{"formula": "cubic Ag1 Li2 Sn1", "sg": "Fm-3m, #225", "case": "keeping the Rh2AgSn lattice", "xc": "PBEsol", "remark": "doubtful: two programs disagree under PBEsol", "electron-phonon coupling constant λ": 0.570}
{"formula": "B1 NaBr", "case": "uniaxial strain ∥ [110]: +2%", "xc": "rSCAN", "hole mass (harmonic mean over directions) [m_e]": 1.067}